Computed values

hydroxylated α-cristobalite SiO$_2$(101) (4.9 OH/nm², as single silanols) with 0.6 HCl/nm² added, recoil ejection of SiCl from the surface, 1.63 nm² cell, 0 K, one simulation of a 41.5 eV kick along the outward normal to the whole SiCl unit, which is anchored by 3 Si-O bonds and whose Si sits 3.51 Å below the top atom
functional: r2SCAN molecular dynamics
magnetic moment within the SiCl's atomic spheres (at 39.09 fs): 0.00 μB
magnetic moment within the SiCl's atomic spheres (at 45.03 fs): 0.05 μB
magnetic moment within the SiCl's atomic spheres (at 52.24 fs): 0.03 μB
magnetic moment within the SiCl's atomic spheres (at 58.61 fs): 0.02 μB
magnetic moment within the SiCl's atomic spheres (at 66.24 fs): 0.03 μB
magnetic moment within the SiCl's atomic spheres (at 72.92 fs): 0.02 μB